Calculated properties

We ran optB88-vdW//rev-vdW-DF2 on Mo(CH2CHCH2)* + O* → Mo* + CH2CH(CH2)O* on Mo(321) (remark: this method puts whole depositions too far uphill) and found that its reaction energy (each species adsorbed separately) is 1.62 eV.
We ran optB88-vdW//rev-vdW-DF2 on the reaction AlH3(N(CH3)3)* → AlH3* + N(CH3)3* on Al/Ir-terminated IrAl(110) (remark: this method puts whole depositions too far uphill; a bond is so stretched that an adsorbate may be little more than its pieces) and found that its reaction energy (each species adsorbed separately) is 0.21 eV.
We ran r2SCAN+rVV10//rev-vdW-DF2 on the reaction cyclo[CCH2CH2CHCCH2CH2CH]* → cyclo[CCH2CH2CHCCHCH2CH]* + H* on Ir(111) (remark: not checked against measurements) and found that its reaction energy (each species adsorbed separately) is -0.43 eV.
When the reaction CoCp(CO)2* → Co(cyclo[CCHCHCHCH])(CO)2* + H* on Si-terminated CoSi2(111) is calculated with r2SCAN+rVV10//rev-vdW-DF2 (remark: this method puts whole depositions too far uphill), the reaction energy (each species adsorbed separately) is -0.16 eV.
We ran r2SCAN+rVV10 on the reaction O-H* + SiMe2(NMe2)2 → O-SiMe2(NMe2)* + HNMe2 (SiMe2(NMe2)2 = bis(dimethylamino)dimethylsilane) on amorphous Ta2O5 with 4.7 OH per nm² (1.27 nm² cell) (remark: not checked against measurements; one patch of a glass that a learned potential made; the slab has a lower form) and found that its reaction energy (from the separated reactants to the adsorbed products) is -2.01 eV, its reaction energy (from the separated reactants to the separated products) is -1.26 eV, its reaction energy (from the separated reactants to the separated products, with the surface annealed) is -1.68 eV and its desorption energy of the gaseous product is 0.75 eV.
We ran optB88-vdW//rev-vdW-DF2 on the reaction RhO(CH2CHCHCH2)* → Rh(CH2CHCHCH2)* + O* on Rh(211) (remark: this method puts whole depositions too far uphill) and found that its reaction energy (each species adsorbed separately) is -0.27 eV.
When the reaction [C4H10O3P]H* + HfCp(NMe2)3 → [C4H10O3P]Hf(C5H5)(NMe2)2* + HNMe2 (HfCp(NMe2)3 = (cyclopentadienyl)tris(dimethylamido)hafnium) at a full inhibitor layer of butylphosphonic acid (bound by BuPO3H2 → PC4H10O3* + ½ H2; 5.4 per nm²), less one molecule per cell, on clean W(110) surface (1.48 nm² cell) is calculated with optB88-vdW//r2SCAN+rVV10 (remark: not checked against measurements; a product has no bond to the surface, and might desorb; the reference layer relaxed to a lower form), the reaction energy (from the separated reactants to the adsorbed products) is -0.05 eV.
When the reaction AlCpCl* → AlCl* + (Cp)* on Al/Sc-terminated Al3Sc(111) is calculated with r2SCAN+rVV10//rev-vdW-DF2 (remark: this method puts whole depositions too far uphill), the reaction energy (each species adsorbed separately) is -0.68 eV.
When the reaction CH2CHC* → CH2* + CHC* on Co/Si-terminated CoSi(100) precovered with 9.4 SiCl per nm² (1.17 nm² cell) is calculated with rev-vdW-DF2 (remark: not checked against measurements; the layer rearranges into a higher form than its reference, and a lower one may exist), the reaction energy (each species adsorbed separately) is -0.05 eV.
We ran optB88-vdW//rev-vdW-DF2 on the reaction Si3H8* → SiH3SiH2SiH2* + H* on Si-terminated ZrSi2(021) (axes c < a < b) (remark: not checked against measurements; a pose with a barely broken bond is lower) and found that its reaction energy (each species adsorbed separately) is -1.33 eV.
We ran rev-vdW-DF2 on r2SCAN+rVV10 geometries on the reaction Hf-O + NH3 → Hf-NH2 + H-O of one molecule with one Hf-O bond in a-HfO2 (at one 2.2 Å bond picked as typical, with the attacked Hf bonded to 6 O, and the leaving O to 4 Hf at angles of 99°, 102° and 105° to the bond) (remark: the same calculation in r2SCAN+rVV10 missed its lab check on reaction energies; a learned potential made the glass; other bonds change too; the search is unsure in glasses with a metal; the attacked bond doesn't fully break) and found that its reaction energy (from the free gas and the empty glass, negative if favourable) is 1.96 eV.
We ran optB88-vdW//rev-vdW-DF2 on the reaction MoOCl4* + H* → MoOCl3* + HCl* on Si-terminated tetragonal MoSi2(112) (remark: this method puts whole depositions too far uphill; the surface itself rearranges) and found that its reaction energy (each species adsorbed separately) is 0.52 eV.
We ran rev-vdW-DF2 on NBN(a) → BN(a) + N(a) on the Ru(10-15) facet (remark: not checked against measurements) and found that its reaction energy (each species adsorbed separately) is -0.64 eV.
When the reaction Ru(dmbd)(CO)3 → Ru(dmbd)(CO)2* + CO* (Ru(dmbd)(CO)3 = tricarbonyl(2,3-dimethylbutadiene)ruthenium) at a full inhibitor layer of butanal (bound by butanal → C4H7O* + ½ H2; 5.6 per nm²) on clean TiN(100) (1.78 nm² cell) is calculated with optB88-vdW//r2SCAN+rVV10 (remark: not checked against measurements; the inhibitors move aside, over an unknown barrier), the reaction energy (from the separated reactants to the adsorbed products) is 1.81 eV.
We ran optB88-vdW//rev-vdW-DF2 on the decomposition of surface-bound SiIOH to surface-bound OH and SiI on silicon-terminated Mo3Si(110) (remark: not checked against measurements) and found that its reaction energy (each species adsorbed separately) is 0.33 eV.
When the reaction AlH(iPr-amd)* → AlH* + iPr-amd* on Al/Co-terminated CoAl(110) (iPr-amd: N,N'-diisopropylacetamidinate) is calculated with r2SCAN+rVV10//rev-vdW-DF2 (remark: this method puts whole depositions too far uphill; the slab's lower magnetic state isn't used), the reaction energy (each species adsorbed separately) is 1.15 eV.
When the elementary step AlH3Cl* + * → AlH2Cl* + H* on θ-CuAl2(001) with Al termination is calculated with RPBE//rev-vdW-DF2 (remark: this method puts whole depositions too far uphill), the reaction energy (each species adsorbed separately) is 0.14 eV.
We ran ωB97M-V//r2SCAN+rVV10 on the reaction O-H* + RuCpEt(CO)2 → O-Ru(C5H5)(CO)2* + C2H6 (RuCpEt(CO)2 = dicarbonyl(cyclopentadienyl)(ethyl)ruthenium) at a full inhibitor layer of (dimethylamino)trimethylsilane (bound by SiMe3(NMe2) + H* → SiC3H9* + C2H7N; 2.8 per nm²), less one molecule per cell, on amorphous SiO2 with 4.1 OH per nm² (1.45 nm² cell) (remark: not checked against measurements; one patch of a glass that a learned potential made; the slab has a lower form) and found that its reaction energy (from the separated reactants to the adsorbed products) is -0.39 eV and its reaction energy (from the separated reactants to the separated products) is -0.49 eV.
We ran optB88-vdW//rev-vdW-DF2 on the dissociation of CHC* into C2* and H* on the Si-terminated TiSi(210) surface (lattice parameters b < c < a) (remark: not checked against measurements) and found that its reaction energy (each species adsorbed separately) is 0.48 eV.
We ran optB88-vdW//r2SCAN+rVV10 on the reaction [C4H10O3Si]H* + HfCp(NMe2)3 → [C4H10O3Si]Hf(C5H5)(NMe2)2* + HNMe2 (HfCp(NMe2)3 = (cyclopentadienyl)tris(dimethylamido)hafnium) at a full inhibitor layer of butyltrihydroxysilane (bound by Si(nBu)(OH)3 + NH2* → SiC4H11O3* + NH3; 3.4 per nm²) on amorphous Si3N4 with 4.3 NH2 and 4.3 NH per nm² (1.16 nm² cell) (remark: not checked against measurements; its edge-sharing tetrahedra may be unusually reactive; one patch of a glass that a learned potential made; the separated products may be too high; the slab has a lower form) and found that its reaction energy (from the separated reactants to the separated products) is -0.80 eV.
We ran optB88-vdW//rev-vdW-DF2 on CH3CH2CH2(a) → CH3CH2CH(a) + H(a) on the Ni(111) facet (remark: not checked against measurements) and found that its reaction energy (each species adsorbed separately) is -0.26 eV.
We ran optB88-vdW//rev-vdW-DF2 on the elementary step SiHOC(CH3)(CHC(CH3)(O))(ads) → acac(ads) + SiH(ads) on the Cu(111) surface (acac: acetylacetonate) (remark: not checked against measurements) and found that its reaction energy (each species adsorbed separately) is 0.59 eV.
When the reaction NH3* + Cl* → NH2* + HCl* on Si-terminated PtSi(011) (axes b < a < c) is calculated with RPBE//rev-vdW-DF2 (remark: not checked against measurements), the reaction energy (each species adsorbed separately) is 1.28 eV.
We ran optB88-vdW//rev-vdW-DF2 on the reaction B2* → 2 B* on Al-terminated RuAl(100) (remark: not checked against measurements) and found that its reaction energy (each species adsorbed separately) is 1.30 eV.
When the reaction HfCpCl3 → Hf(C5H5)Cl2* + Cl* (with one of the surface's OH pulled off it and onto the Hf in the product's settled form; HfCpCl3 = trichloro(cyclopentadienyl)hafnium) on non-crystalline Al2O3 with 7.2 surface OH groups per square nanometer (1.11 nm² cell) is calculated with HSE06-D3(BJ)//r2SCAN+rVV10 (remark: not checked against measurements; one patch of a glass that a learned potential made; other bonds change too; the slab has a lower form), the reaction energy (from the separated reactants to the adsorbed products, with the surface annealed) is -1.62 eV.
When the reaction O-H* + MgCp2 → O-Mg(C5H5)* + CpH (first ligand exchange) on (OH + H)/Si(100)-(2×1) at one pair per dimer with all OH along the same edge of the row (1.18 nm² cell) is calculated with r2SCAN+rVV10 (remark: not checked against measurements), the reaction energy (from the separated reactants to the separated products) is -0.79 eV, the reaction energy (from the separated reactants to the adsorbed products, before desorption) is -0.92 eV and the desorption energy of the gaseous product is 0.13 eV.
When the elementary step CH3CH(CH3)NCHC* + * → CH3C(CH3)NCHC* + H* on NiSi2(111) with Si termination is calculated with RPBE//rev-vdW-DF2 (remark: not checked against measurements), the reaction energy (each species adsorbed separately) is 0.88 eV.
We ran optB88-vdW//rev-vdW-DF2 on the reaction Ta(NH3)I2* → Ta(NH2)(HI)I* on N-terminated ε-TaN(10-11) (remark: this method puts whole depositions too far uphill) and found that its reaction energy (each species adsorbed separately) is 1.33 eV.
We ran r2SCAN+rVV10 on the reaction Si-O + H2O → Si-OH + H-O of one molecule with one Si-O bond in Si28B6P4O75 model of BPSG with three B and two P for every 14 Si (at one 1.61 Å bond picked as typical, with the attacked Si bonded to 4 O, and the leaving O to 2 Si at an angle of 144° to the bond) (remark: this method missed its lab check on reaction energies; the glass is a bond-switching model) and found that its reaction energy (from the free gas and the empty glass, negative if favourable) is 0.45 eV.
When the reaction CH* → C* + H* on Si-terminated tetragonal WSi2(112) is calculated with optB88-vdW//rev-vdW-DF2 (remark: not checked against measurements; the surface itself rearranges), the reaction energy (each species adsorbed separately) is 0.76 eV.
We ran RPBE//rev-vdW-DF2 on the elementary step AlBr2I* + * → AlBr2* + I* on Al3Ta(110) with Al termination (remark: this method puts whole depositions too far uphill) and found that its reaction energy (each species adsorbed separately) is 0.17 eV.
We ran RPBE//r2SCAN+rVV10 on the reaction Cl(g) + H* → HCl(g) (abstraction by a radical) at a surface Si atom at a step's edge on H-covered 4H-SiC(000-1) with bilayer steps (2.62 nm² cell) (remark: not checked against measurements; a carrier lies partly on the slab's underside) and found that its reaction energy (from the separated reactants to the separated products) is -0.81 eV.